Relaxed structures from a DFT study of interstitial H near the interface of amorphous La2O3 on amorphous SiO2

They can include metastable forms and reference structures, such as a clean host or a free molecule. Learned potentials proposed many of the starting structures, and made any amorphous part.

A periodic cell (HLa36O124Si35, net moment 1 μB), relaxed in r2SCAN:
196
Lattice="11 0 0 0 11 0 0 0 26.0342" pbc="T T T"
Si 1.369 3.885 0.06
La 4.909 10.441 0.06
O 5.725 8.089 0.261
O 0.946 8.191 0.33
La 1.345 0.857 0.469
O 7.417 10.827 0.563
O 9.98 0.43 0.801
La 8.719 2.98 0.756
O 2.738 3.342 0.821
O 0.122 3.291 0.905
La 10.33 6.435 0.884
O 3.022 10.432 1.086
La 2.816 7.027 1.373
O 6.105 3.263 1.523
O 8.786 4.976 2.163
O 5.394 10.553 2.43
La 7.261 8.976 2.456
O 0.909 6.089 2.571
O 9.532 8.293 2.561
O 8.608 2.034 2.833
La 6.471 5.312 2.779
O 1.305 0.917 2.923
O 4.112 5.723 2.911
La 10.061 0.031 3.275
La 2.732 3.814 3.309
La 6.359 1.531 3.418
O 2.722 8.282 3.383
La 3.148 10.606 3.479
O 6.41 7.482 4.017
O 4.064 2.183 4.08
La 9.651 3.9 4.191
La 0.216 7.567 4.203
O 7.924 10.267 4.349
O 6.97 4.032 4.538
O 1.009 3.644 4.857
O 0.337 9.839 4.908
O 10.122 1.646 5.022
La 4.029 7.138 4.951
O 3.595 4.909 5.587
O 10.023 5.781 5.613
O 6.313 1.402 5.759
La 1.246 1.487 5.773
O 3.022 10.672 5.967
O 1.828 7.341 6.083
La 7.434 8.528 6.065
La 5.343 3.468 6.186
La 8.469 0.991 6.457
La 1.455 5.103 6.753
O 5.277 8.169 6.844
La 1.323 9.417 7.062
O 8.748 3.086 7.568
O 7.394 10.288 7.638
O 10.607 0.172 7.723
O 1.522 2.762 7.711
La 4.875 10.553 7.672
La 8.822 5.594 7.759
O 8.902 7.917 7.783
O 6.286 4.944 8.047
O 5.027 2.011 8.295
O 10.931 5.214 8.594
O 2.808 9.959 8.658
O 2.923 5.386 8.838
La 4.857 6.785 9.023
La 10.582 2.775 9.171
La 9.323 9.807 9.161
La 7.029 2.953 9.264
La 3.178 2.933 9.385
O 5.195 9.124 9.779
O 8.876 1.345 10.04
O 8.589 4.522 10.125
La 1.188 6.066 10.432
O 0.161 8.565 10.504
O 1.154 3.662 10.731
O 2.641 1.218 10.932
La 2.862 9.81 10.878
O 6.155 6.568 11.095
O 3.214 7.274 11.105
O 8.522 9.812 11.416
O 4.178 3.814 11.527
O 6.538 2.419 11.578
La 6.386 8.851 11.665
La 8.057 5.345 12.119
La 8.523 1.132 12.239
Si 5.396 3.186 12.42
O 4.863 10.55 12.411
La 2.001 2.588 12.585
O 10.67 6.245 12.636
La 10.312 8.745 12.647
La 4.266 6.107 12.771
O 0.018 1.438 13.003
O 1.586 9.692 13.075
O 8.861 3.359 13.242
O 6.015 4.455 13.201
O 1.967 5.067 13.186
O 4.626 2.091 13.396
O 8.203 7.599 13.35
Si 4.767 0.482 13.699
Si 0.589 5.623 13.82
O 5.695 7.714 13.878
O 9.523 10.671 14.034
Si 10.62 0.773 14.441
O 3.375 0.197 14.489
Si 2.085 10.198 14.51
O 6.143 0.33 14.592
Si 7.147 7.741 14.582
Si 9.483 3.484 14.716
O 10.786 4.48 14.669
O 0.967 6.839 14.896
O 0.908 0.105 15.209
O 9.973 2.037 15.294
O 3.544 6.349 15.408
O 2.538 8.894 15.38
O 7.375 9.132 15.402
O 8.315 4.091 15.688
O 7.436 6.573 15.679
Si 2.246 7.356 15.738
Si 6.731 10.517 15.881
O 5.67 4.745 16.177
Si 7.267 5.128 16.355
Si 4.259 5.406 16.585
O 7.832 0.393 16.686
O 3.135 4.293 16.943
O 5.471 10.252 16.867
O 2.102 7.305 17.355
O 0.987 2.887 17.723
O 4.503 6.399 17.842
Si 8.302 1.15 18.028
O 7.625 5.165 17.951
O 9.912 1.328 18.121
O 7.586 2.595 18.165
Si 2.396 3.537 18.169
Si 3.357 7.419 18.394
Si 5.204 9.882 18.41
O 3.933 8.905 18.494
O 3.418 2.381 18.636
Si 10.775 2.547 18.752
O 9.781 3.826 18.913
Si 8.159 3.943 18.873
O 6.544 9.167 19.025
O 4.848 0.227 19.24
O 7.867 0.361 19.361
O 1.977 4.553 19.37
Si 3.779 1.298 19.779
O 2.901 6.942 19.843
Si 7.611 9.917 19.998
O 0.402 2.172 20.208
O 9.055 9.209 20.23
O 2.446 0.518 20.26
O 7.625 4.064 20.394
Si 2.531 5.533 20.529
O 4.417 2.147 21.009
Si 1.121 0.999 21.077
O 3.862 4.805 21.077
O 0.342 8.206 21.201
O 0.053 10.802 21.164
Si 10.266 9.408 21.316
O 6.824 10.11 21.39
O 1.511 5.935 21.732
Si 4.408 3.517 21.865
Si 7.463 3.816 21.976
O 2.874 8.1 22.245
Si 1.351 7.486 22.25
O 5.889 3.846 22.375
O 1.657 1.525 22.514
O 8.037 2.366 22.459
H 10.715 3.845 22.573
O 8.145 5.016 22.797
O 9.554 9.403 22.756
Si 6.313 10.087 22.889
O 4.76 9.692 23.106
O 3.505 3.323 23.197
Si 3.882 8.366 23.461
O 6.397 0.555 23.559
O 7.179 9.028 23.75
Si 2.468 2.168 23.769
O 4.923 7.188 23.815
O 0.832 7.766 23.753
Si 7.583 1.65 23.857
Si 8.761 8.699 23.948
O 9 7.123 24.026
Si 8.321 5.662 24.268
O 8.82 0.843 24.545
O 1.365 2.954 24.685
O 0.976 10.338 24.735
O 3.387 1.309 24.784
O 3.051 8.658 24.836
O 7.014 2.71 24.9
Si 1.344 8.822 24.947
O 6.88 5.934 25.002
O 9.238 4.871 25.285
Si 5.539 6.819 25.301
O 9.197 9.305 25.379
La 4.884 3.489 25.692
O 1.381 5.46 25.901
Si 8.851 10.834 25.867
O 4.551 5.767 26.018

A periodic cell (HLa36O124Si35, charge +1), relaxed in r2SCAN:
196
Lattice="11 0 0 0 11 0 0 0 26.0342" pbc="T T T"
Si 1.358 3.893 0.066
La 4.918 10.422 0.091
O 5.717 8.075 0.254
O 0.947 8.212 0.331
La 1.341 0.854 0.488
O 7.417 10.81 0.562
O 9.981 0.423 0.797
La 8.715 2.99 0.773
O 2.728 3.33 0.809
O 0.116 3.283 0.903
La 10.326 6.453 0.908
O 3.018 10.432 1.086
La 2.817 7.027 1.383
O 6.128 3.263 1.532
O 8.786 4.977 2.174
O 5.391 10.541 2.433
La 7.263 8.964 2.478
O 0.909 6.095 2.577
O 9.532 8.288 2.56
O 8.611 2.03 2.833
La 6.481 5.307 2.823
O 1.3 0.916 2.912
O 4.117 5.715 2.902
La 10.057 0.03 3.285
La 2.731 3.809 3.322
La 6.365 1.514 3.441
O 2.729 8.281 3.388
La 3.138 10.608 3.494
O 6.414 7.473 4.039
O 4.073 2.177 4.064
La 9.655 3.892 4.207
La 0.216 7.566 4.219
O 7.915 10.269 4.348
O 6.984 4.013 4.563
O 1.008 3.632 4.868
O 0.343 9.84 4.906
O 10.111 1.64 5.032
La 4.026 7.135 4.96
O 3.593 4.9 5.58
O 10.031 5.777 5.619
O 6.296 1.386 5.777
La 1.23 1.481 5.803
O 3.013 10.679 5.974
O 1.829 7.338 6.086
La 7.422 8.538 6.088
La 5.336 3.461 6.2
La 8.462 0.997 6.477
La 1.449 5.101 6.759
O 5.264 8.171 6.854
La 1.316 9.412 7.069
O 8.738 3.092 7.576
O 10.598 0.169 7.722
O 1.509 2.768 7.727
O 7.386 10.293 7.659
La 4.862 10.564 7.682
La 8.813 5.597 7.758
O 8.9 7.922 7.79
O 6.274 4.946 8.053
O 5.014 2.019 8.304
O 10.92 5.221 8.597
O 2.791 9.964 8.664
O 2.91 5.394 8.842
La 4.842 6.792 9.022
La 10.571 2.79 9.186
La 9.317 9.812 9.173
La 7.017 2.96 9.27
La 3.168 2.945 9.395
O 5.176 9.132 9.787
O 8.868 1.349 10.046
O 8.583 4.526 10.13
La 1.165 6.079 10.432
O 0.148 8.58 10.527
O 1.142 3.679 10.743
O 2.619 1.228 10.939
La 2.831 9.817 10.883
O 6.136 6.575 11.104
O 3.188 7.285 11.112
O 8.506 9.82 11.434
O 4.165 3.825 11.543
O 6.53 2.44 11.59
La 6.363 8.862 11.666
La 8.039 5.352 12.116
La 8.509 1.141 12.239
Si 5.386 3.201 12.435
O 4.833 10.554 12.425
La 1.988 2.596 12.589
O 10.643 6.248 12.639
La 10.289 8.755 12.662
La 4.243 6.113 12.76
O 10.991 1.472 13.037
O 1.551 9.725 13.091
O 6 4.468 13.223
O 1.94 5.066 13.219
O 8.835 3.367 13.269
O 4.617 2.103 13.408
O 8.181 7.601 13.366
Si 4.739 0.493 13.706
Si 0.559 5.634 13.829
O 5.665 7.719 13.887
O 9.494 10.7 14.065
O 3.346 0.227 14.502
Si 10.595 0.796 14.467
Si 2.056 10.227 14.522
O 6.108 0.329 14.61
Si 7.117 7.739 14.585
Si 9.458 3.499 14.735
O 10.745 4.516 14.709
O 0.935 6.869 14.89
O 0.883 0.128 15.24
O 9.967 2.064 15.345
O 3.514 6.373 15.406
O 2.517 8.922 15.391
O 7.342 9.121 15.425
O 8.284 4.081 15.726
O 7.397 6.57 15.689
Si 2.214 7.385 15.727
Si 6.692 10.505 15.884
O 5.625 4.742 16.193
Si 7.225 5.127 16.352
Si 4.23 5.444 16.578
O 7.804 0.379 16.693
O 5.44 10.257 16.891
O 3.08 4.356 16.973
O 2.067 7.324 17.347
O 1.033 2.807 17.772
O 4.483 6.434 17.837
Si 8.263 1.116 18.033
O 7.575 5.16 17.962
O 9.897 1.286 18.141
O 7.588 2.577 18.181
Si 2.426 3.542 18.19
Si 3.316 7.431 18.384
Si 5.176 9.867 18.425
O 3.889 8.915 18.534
O 3.493 2.407 18.596
Si 10.712 2.563 18.625
O 9.773 3.84 18.874
Si 8.118 3.947 18.867
O 6.518 9.15 19.031
O 4.824 0.209 19.277
O 7.861 0.336 19.373
O 1.942 4.461 19.453
Si 3.79 1.327 19.756
O 2.836 6.912 19.813
Si 7.592 9.886 20.003
O 2.365 0.623 20.158
O 9.044 9.179 20.215
O 0.266 2.234 20.303
O 7.668 4.046 20.407
Si 2.525 5.524 20.547
H 0.066 2.993 20.875
O 4.369 2.152 21.017
Si 1.139 0.917 21.143
O 3.882 4.826 21.068
O 0.032 10.786 21.114
O 0.339 8.193 21.204
Si 10.24 9.367 21.311
O 6.825 10.091 21.395
O 1.49 5.908 21.743
Si 4.402 3.531 21.869
Si 7.47 3.801 21.993
O 2.867 8.072 22.234
Si 1.343 7.468 22.267
O 5.892 3.826 22.358
O 1.629 1.552 22.514
O 8.059 2.351 22.456
O 9.541 9.415 22.747
O 8.169 4.992 22.799
Si 6.297 10.091 22.891
O 4.742 9.691 23.071
O 3.472 3.349 23.177
O 6.379 0.569 23.535
Si 3.88 8.36 23.452
Si 2.468 2.197 23.797
O 4.929 7.191 23.797
O 0.82 7.762 23.757
O 7.168 9.05 23.763
Si 7.581 1.638 23.86
Si 8.748 8.704 23.948
O 8.977 7.128 23.977
Si 8.32 5.665 24.27
O 8.811 0.815 24.533
O 1.341 2.975 24.668
O 0.987 10.347 24.698
O 3.388 1.32 24.769
O 3.048 8.654 24.821
O 7.021 2.715 24.886
Si 1.344 8.832 24.946
O 6.87 5.925 24.982
O 9.245 4.893 25.29
Si 5.53 6.811 25.29
O 9.207 9.293 25.375
La 4.896 3.488 25.737
O 1.373 5.466 25.908
Si 8.851 10.821 25.87
O 4.53 5.761 25.988

A periodic cell (HLa36O124Si35, charge +1), relaxed in r2SCAN:
196
Lattice="11 0 0 0 11 0 0 0 26.0342" pbc="T T T"
La 4.944 10.383 0.105
O 5.797 8.016 0.29
O 0.954 8.139 0.33
La 1.393 0.818 0.468
O 7.442 10.843 0.577
La 8.758 2.943 0.74
O 0.178 3.196 0.694
O 10.003 0.445 0.782
O 2.789 3.341 0.848
La 10.397 6.354 0.827
O 3.031 10.317 1.121
La 2.86 7.043 1.364
O 6.215 3.275 1.548
O 8.875 4.941 2.159
O 0.982 6.055 2.539
La 7.322 8.984 2.486
O 5.415 10.559 2.468
O 9.564 8.311 2.58
La 6.548 5.348 2.788
O 1.351 0.927 2.904
O 8.655 2.031 2.853
O 4.192 5.739 2.924
La 10.106 0.044 3.27
La 2.768 3.868 3.295
La 6.39 1.543 3.422
O 2.744 8.265 3.401
La 3.159 10.576 3.49
O 4.094 2.24 4.131
O 6.464 7.506 4.061
La 9.662 3.9 4.215
La 0.262 7.57 4.153
O 7.977 10.279 4.389
O 7.016 4.083 4.555
O 1.035 3.691 4.838
O 0.413 9.848 4.861
O 10.197 1.649 5.038
La 4.067 7.144 4.964
O 3.601 4.943 5.614
O 10.05 5.805 5.632
La 1.337 1.546 5.729
O 6.379 1.454 5.756
O 3.04 10.712 6.021
O 1.839 7.365 6.076
La 7.452 8.56 6.104
La 5.347 3.475 6.161
La 8.518 0.984 6.445
La 1.443 5.152 6.74
O 5.296 8.183 6.882
La 1.308 9.438 7.041
O 8.774 3.091 7.581
O 1.523 2.795 7.706
La 8.817 5.616 7.745
O 7.394 10.336 7.68
La 4.858 10.548 7.736
O 10.57 0.117 7.775
O 8.888 7.937 7.864
O 6.278 4.952 8.081
O 5.003 2.027 8.306
O 10.92 5.257 8.601
O 2.797 9.809 8.701
O 2.908 5.449 8.874
La 4.852 6.836 9.023
La 10.596 2.811 9.171
La 7.031 2.954 9.225
La 9.274 9.854 9.228
La 3.176 3.004 9.362
O 5.238 9.16 9.788
O 8.924 1.378 10.103
O 8.578 4.532 10.127
La 1.156 6.114 10.43
O 0.155 8.721 10.671
O 1.141 3.756 10.752
O 2.513 1.261 10.879
La 2.658 9.837 10.916
O 6.119 6.629 11.127
O 3.152 7.349 11.194
O 4.155 3.86 11.53
O 6.528 2.466 11.574
O 8.469 9.9 11.565
La 6.289 8.933 11.705
La 7.99 5.398 12.068
La 8.503 1.223 12.275
Si 5.381 3.233 12.412
O 4.667 10.556 12.481
La 2.032 2.664 12.571
O 10.659 6.343 12.632
La 4.218 6.151 12.799
La 10.232 8.813 12.758
O 6.001 4.496 13.197
O 1.387 9.915 13.213
O 0.026 1.753 13.328
O 1.903 5.098 13.3
O 4.598 2.139 13.375
O 8.852 3.405 13.352
O 8.158 7.544 13.402
Si 4.635 0.538 13.733
Si 0.55 5.767 13.856
O 5.625 7.758 13.891
O 9.407 10.991 14.249
O 3.223 0.398 14.538
Si 10.608 0.943 14.634
Si 7.076 7.77 14.591
Si 1.976 10.355 14.633
O 5.967 0.344 14.662
Si 9.391 3.754 14.792
O 10.643 4.769 14.804
O 0.93 7.034 14.872
O 7.373 9.211 15.291
O 0.819 0.225 15.448
O 3.452 6.451 15.432
O 2.499 9.044 15.444
O 10.058 2.387 15.672
O 8.14 4.215 15.698
O 7.27 6.691 15.795
Si 2.197 7.499 15.772
Si 6.554 10.45 15.887
O 5.512 4.787 16.123
Si 7.069 5.222 16.387
Si 4.108 5.436 16.577
O 7.517 0.351 16.821
O 5.31 9.933 16.791
O 2.985 4.317 16.897
Si 10.425 2.561 17.375
O 1.001 2.704 17.443
O 2.041 7.408 17.384
O 9.744 1.217 17.93
O 4.39 6.354 17.875
O 7.404 5.156 17.985
Si 8.116 1.083 18.112
Si 2.281 3.466 18.092
O 9.707 3.837 18.057
O 7.467 2.559 18.246
Si 5.171 9.762 18.392
O 3.345 2.347 18.537
Si 3.263 7.368 18.472
Si 8.191 3.94 18.703
O 3.933 8.796 18.722
O 6.599 9.172 18.944
O 4.813 0.193 19.057
O 1.778 4.432 19.296
O 7.86 0.357 19.51
Si 3.748 1.244 19.651
O 2.737 6.781 19.849
Si 7.623 9.847 20.016
O 2.408 0.509 20.179
O 9.106 9.211 20.221
O 8.224 4.052 20.313
Si 2.357 5.358 20.509
O 0.587 2.271 20.8
O 4.475 2.036 20.855
O 3.665 4.591 21.049
O 0.342 8.137 21.213
Si 1.277 0.879 21.288
H 10.825 2.59 21.291
Si 10.294 9.36 21.35
O 0.142 10.734 21.298
O 6.776 9.875 21.377
Si 4.515 3.4 21.708
Si 7.647 3.823 21.821
O 6.034 3.889 21.836
O 1.403 5.82 21.751
Si 1.338 7.389 22.26
O 2.881 7.965 22.256
O 8.142 2.381 22.411
O 2.073 1.133 22.684
O 8.175 5.015 22.759
O 9.512 9.329 22.753
Si 6.291 10.055 22.878
O 4.732 9.674 23.113
O 3.9 3.079 23.181
O 6.432 0.579 23.385
Si 3.888 8.315 23.457
Si 7.609 1.649 23.783
Si 2.792 2.022 23.825
O 4.976 7.182 23.817
O 0.819 7.717 23.756
O 7.154 9.079 23.834
Si 8.729 8.688 23.986
O 8.92 7.107 24.096
Si 8.297 5.611 24.26
O 8.812 0.826 24.518
O 1.665 2.929 24.587
O 7.025 2.713 24.814
O 3.054 8.588 24.834
O 1.003 10.293 24.755
Si 1.351 8.769 24.946
O 3.627 1.251 24.974
O 6.835 5.801 24.985
O 9.24 4.824 25.256
Si 5.554 6.775 25.306
O 9.221 9.307 25.391
La 4.964 3.49 25.748
O 1.43 5.421 25.84
Si 8.867 10.837 25.858
Si 1.477 3.842 26.006
O 4.519 5.762 26.008

A periodic cell (HLa36O124Si35, charge -1), relaxed in r2SCAN:
196
Lattice="11 0 0 0 11 0 0 0 26.0342" pbc="T T T"
La 4.917 10.399 0.042
Si 1.371 3.823 0.063
O 5.719 8.027 0.278
O 0.956 8.118 0.317
La 1.346 0.792 0.447
O 7.422 10.761 0.558
O 9.976 0.376 0.802
La 8.73 2.922 0.755
O 2.754 3.304 0.812
O 0.131 3.249 0.937
La 10.335 6.372 0.853
O 3.034 10.387 1.08
La 2.816 6.983 1.366
O 6.082 3.232 1.507
O 8.788 4.943 2.158
O 5.399 10.53 2.431
La 7.261 8.949 2.461
O 0.906 6.053 2.562
O 9.536 8.287 2.574
La 6.458 5.279 2.734
O 8.6 2 2.844
O 1.304 0.874 2.911
O 4.107 5.69 2.921
La 10.062 0.002 3.28
La 2.722 3.78 3.291
La 6.345 1.516 3.413
O 2.72 8.25 3.381
La 3.143 10.578 3.474
O 6.402 7.456 4.022
O 4.049 2.157 4.085
La 9.645 3.882 4.186
La 0.218 7.545 4.187
O 7.92 10.242 4.364
O 6.955 4.017 4.511
O 1.007 3.625 4.857
O 0.34 9.812 4.911
O 10.127 1.626 5.024
La 4.031 7.112 4.95
O 3.587 4.891 5.598
O 10.024 5.763 5.611
O 6.313 1.399 5.761
La 1.245 1.479 5.792
O 3.015 10.664 5.969
O 1.827 7.327 6.083
La 7.422 8.526 6.072
La 5.346 3.468 6.18
La 8.471 0.985 6.462
La 1.448 5.096 6.754
O 5.262 8.174 6.854
La 1.321 9.4 7.066
O 8.75 3.089 7.56
O 7.383 10.29 7.644
O 10.6 0.143 7.716
O 1.503 2.766 7.73
La 4.866 10.564 7.674
La 8.82 5.597 7.758
O 8.893 7.918 7.789
O 6.287 4.955 8.043
O 5.011 2.025 8.289
O 10.93 5.235 8.602
O 2.795 9.979 8.669
O 2.921 5.412 8.847
La 4.855 6.81 9.046
La 10.569 2.809 9.207
La 9.32 9.809 9.176
La 7.026 2.958 9.256
La 3.172 2.959 9.397
O 5.182 9.163 9.799
O 8.863 1.365 10.046
O 8.593 4.519 10.12
La 1.184 6.099 10.447
O 0.137 8.573 10.51
O 1.155 3.691 10.741
O 2.647 1.252 10.949
La 2.898 9.859 10.894
O 6.165 6.612 11.088
O 3.216 7.297 11.133
O 8.525 9.84 11.433
O 6.495 2.426 11.548
O 4.138 3.842 11.547
La 6.395 8.881 11.694
La 8.064 5.395 12.114
La 8.495 1.171 12.257
Si 5.382 3.216 12.407
O 4.925 10.613 12.441
La 1.995 2.624 12.611
O 10.635 6.281 12.605
La 10.313 8.786 12.672
La 4.254 6.137 12.81
O 10.971 1.528 12.97
O 6.025 4.501 13.134
O 1.602 9.778 13.064
O 1.908 5.101 13.21
O 8.784 3.408 13.261
O 4.638 2.139 13.42
O 8.197 7.645 13.385
Si 4.821 0.533 13.743
Si 0.524 5.671 13.826
O 5.689 7.76 13.887
O 9.551 10.72 14.025
Si 10.61 0.863 14.425
O 3.43 0.208 14.517
Si 2.09 10.279 14.509
O 6.205 0.418 14.627
Si 7.135 7.798 14.619
Si 9.398 3.546 14.745
O 10.681 4.57 14.678
O 0.872 6.926 14.872
O 0.941 0.251 15.159
O 9.932 2.1 15.272
O 3.424 6.416 15.35
O 2.44 8.966 15.403
O 7.372 9.198 15.417
O 8.215 4.135 15.709
O 7.388 6.624 15.716
Si 2.151 7.424 15.738
O 5.539 4.818 15.923
Si 6.815 10.618 15.936
Si 7.107 5.155 16.319
Si 4.151 5.413 16.476
O 7.959 0.448 16.717
O 3.083 4.247 16.788
O 5.546 10.387 16.918
O 2.054 7.345 17.356
O 4.438 6.372 17.746
O 0.932 3.054 17.846
O 7.175 5.116 17.939
Si 8.363 1.266 18.09
Si 2.438 3.493 18.092
O 9.874 1.717 18.247
O 7.327 2.528 18.222
Si 3.358 7.434 18.347
O 3.416 2.229 18.4
O 3.978 8.907 18.379
Si 5.23 9.918 18.427
O 9.393 4.051 18.828
Si 7.818 3.939 18.867
O 6.553 9.173 19.041
Si 10.736 3.037 19.059
O 4.829 0.196 19.333
O 7.97 0.328 19.36
O 2.526 4.506 19.351
Si 3.733 1.325 19.699
H 0.298 4.185 19.837
O 2.973 6.995 19.831
Si 7.659 9.907 19.988
O 2.404 0.592 20.232
O 9.066 9.128 20.232
O 0.165 2.026 20.369
O 7.303 4.014 20.426
Si 2.731 5.557 20.533
O 4.331 2.307 20.862
Si 1.057 0.941 21.089
O 0.297 8.027 21.204
O 0.17 10.599 21.213
O 4.059 4.997 21.278
Si 10.282 9.282 21.313
O 6.884 10.099 21.4
O 1.623 5.866 21.696
Si 4.384 3.546 21.888
Si 7.367 3.742 22.005
Si 1.371 7.389 22.232
O 2.869 8.077 22.241
O 8.034 2.321 22.47
O 1.634 1.38 22.563
O 5.837 3.662 22.577
O 8.079 4.955 22.795
O 9.561 9.294 22.757
Si 6.333 10.04 22.878
O 4.778 9.643 23.087
O 3.395 3.296 23.152
Si 3.889 8.326 23.445
O 6.399 0.498 23.582
O 0.86 7.672 23.747
Si 2.434 2.103 23.754
O 4.928 7.148 23.82
O 7.178 8.974 23.757
Si 7.597 1.586 23.859
Si 8.757 8.626 23.951
O 8.977 7.047 24.059
Si 8.292 5.585 24.267
O 8.835 0.763 24.531
O 1.336 2.867 24.711
O 0.964 10.261 24.749
O 3.404 1.291 24.78
O 3.063 8.62 24.828
O 7.049 2.619 24.945
Si 1.352 8.746 24.928
O 6.857 5.856 25.026
O 9.222 4.793 25.274
Si 5.526 6.766 25.306
O 9.2 9.233 25.385
La 4.895 3.438 25.621
O 1.369 5.398 25.895
Si 8.858 10.766 25.859
O 4.527 5.716 26.014

A periodic cell (HLa36O124Si35, charge -1), relaxed in r2SCAN:
196
Lattice="11 0 0 0 11 0 0 0 26.0342" pbc="T T T"
La 4.866 10.484 0.033
Si 1.361 3.872 0.083
O 4.563 5.804 0.05
O 5.712 8.137 0.28
O 0.907 8.166 0.322
La 1.324 0.822 0.474
O 7.393 10.829 0.549
La 8.704 2.978 0.729
O 9.946 0.43 0.783
O 2.75 3.353 0.817
La 10.321 6.399 0.844
O 0.114 3.33 0.972
O 2.988 10.366 1.104
La 2.792 7.071 1.37
O 6.065 3.295 1.497
O 8.764 4.989 2.138
La 7.23 9.012 2.438
O 5.373 10.603 2.424
O 0.886 6.106 2.56
O 9.508 8.348 2.578
La 6.424 5.34 2.691
O 8.579 2.043 2.822
O 1.284 0.896 2.941
O 4.077 5.76 2.927
La 10.029 0.026 3.26
La 2.714 3.847 3.269
La 6.314 1.603 3.37
O 2.681 8.294 3.4
La 3.154 10.605 3.469
O 6.372 7.516 3.996
O 3.995 2.195 4.101
La 9.628 3.917 4.151
La 0.184 7.581 4.187
O 7.912 10.268 4.373
O 6.898 4.069 4.477
O 0.986 3.677 4.817
O 0.281 9.848 4.928
O 10.116 1.665 5.002
La 4.006 7.15 4.951
O 3.57 4.932 5.597
O 9.979 5.785 5.601
La 1.261 1.508 5.69
O 6.316 1.453 5.719
La 7.428 8.512 6.04
O 3.006 10.663 5.97
O 1.788 7.353 6.088
La 5.325 3.491 6.164
La 8.447 0.978 6.407
La 1.431 5.108 6.731
O 5.273 8.161 6.847
La 1.291 9.435 7.057
O 8.735 3.07 7.563
O 7.377 10.287 7.615
O 1.53 2.752 7.664
La 4.859 10.53 7.672
O 10.582 0.196 7.761
La 8.809 5.585 7.762
O 8.883 7.911 7.788
O 6.27 4.939 8.041
O 5.024 1.993 8.284
O 10.918 5.189 8.581
O 2.807 9.907 8.654
O 2.911 5.375 8.833
La 4.847 6.776 9.023
La 10.583 2.714 9.114
La 9.29 9.809 9.155
La 7.024 2.934 9.25
La 3.172 2.924 9.352
O 5.199 9.111 9.782
O 8.867 1.337 10.047
O 8.556 4.527 10.116
La 1.178 6.033 10.419
O 0.151 8.562 10.504
O 1.145 3.629 10.698
O 2.638 1.197 10.897
La 2.854 9.787 10.873
O 6.139 6.557 11.1
O 3.203 7.255 11.11
O 8.511 9.802 11.421
O 4.169 3.794 11.509
O 6.531 2.402 11.568
La 6.382 8.834 11.676
La 8.046 5.328 12.117
La 8.518 1.125 12.244
Si 5.385 3.168 12.404
O 4.855 10.53 12.408
La 1.998 2.567 12.554
O 10.664 6.227 12.615
La 10.312 8.732 12.64
La 4.259 6.092 12.778
O 0.016 1.434 12.996
O 1.588 9.697 13.067
O 8.846 3.347 13.248
O 5.998 4.436 13.19
O 1.955 5.042 13.16
O 8.206 7.572 13.348
O 4.616 2.071 13.379
Si 4.775 0.465 13.696
Si 0.583 5.606 13.803
O 5.703 7.697 13.886
O 9.535 10.663 14.028
Si 10.626 0.769 14.437
O 3.393 0.172 14.498
Si 2.092 10.186 14.508
O 6.17 0.325 14.563
Si 7.158 7.727 14.588
Si 9.474 3.478 14.721
O 10.777 4.474 14.658
O 0.966 6.828 14.866
O 0.919 0.104 15.2
O 9.977 2.03 15.288
O 3.534 6.324 15.404
O 2.532 8.872 15.363
O 7.408 9.134 15.373
O 8.313 4.092 15.692
O 7.443 6.571 15.697
Si 2.239 7.335 15.731
Si 6.768 10.521 15.863
O 5.669 4.746 16.173
Si 7.264 5.123 16.376
Si 4.24 5.37 16.588
O 7.866 0.408 16.659
O 5.512 10.246 16.838
O 3.132 4.234 16.906
O 2.076 7.286 17.34
O 0.968 2.949 17.819
O 4.457 6.351 17.855
Si 8.307 1.164 18.022
O 7.616 5.156 17.968
O 9.912 1.363 18.142
O 7.568 2.596 18.156
Si 2.422 3.549 18.208
Si 3.332 7.41 18.387
O 3.938 8.887 18.385
Si 5.202 9.872 18.377
O 3.431 2.381 18.66
Si 10.755 2.571 18.835
Si 8.093 3.932 18.93
O 9.718 3.815 19.029
O 6.532 9.155 19.025
O 4.824 0.202 19.187
O 7.855 0.351 19.331
O 2.104 4.66 19.337
Si 3.86 1.332 19.826
O 2.881 7.032 19.859
Si 7.591 9.924 19.995
O 9.039 9.225 20.241
O 0.382 2.163 20.275
O 2.517 0.576 20.352
O 7.469 4.055 20.409
Si 2.639 5.581 20.561
O 4.719 2.103 20.958
Si 1.157 1.008 21.127
O 0.103 10.775 21.138
H 2.735 3.186 21.213
O 4.034 5.039 21.151
O 0.309 8.179 21.203
Si 10.271 9.414 21.31
O 6.799 10.146 21.383
O 1.538 5.932 21.728
Si 4.143 3.477 21.767
Si 7.234 3.805 21.996
Si 1.336 7.468 22.241
O 2.846 8.117 22.259
O 5.699 3.804 22.449
O 7.925 2.377 22.455
O 1.589 1.426 22.632
O 7.991 4.997 22.803
O 9.559 9.417 22.756
Si 6.287 10.084 22.881
O 4.738 9.684 23.116
O 3.515 3.252 23.333
Si 3.857 8.361 23.471
O 6.36 0.525 23.61
O 0.808 7.746 23.748
O 7.163 9.003 23.704
Si 7.536 1.646 23.848
Si 2.434 2.128 23.825
O 4.9 7.194 23.854
Si 8.745 8.687 23.917
O 8.977 7.106 23.981
Si 8.273 5.654 24.242
O 8.792 0.842 24.522
O 1.309 2.897 24.749
O 3.017 8.655 24.845
O 0.922 10.314 24.759
O 3.323 1.238 24.864
O 6.997 2.684 24.935
Si 1.309 8.801 24.939
O 6.878 5.972 25.061
O 9.21 4.857 25.244
Si 5.531 6.855 25.335
O 9.155 9.292 25.361
La 4.874 3.546 25.554
Si 8.822 10.829 25.839
O 1.374 5.447 25.896
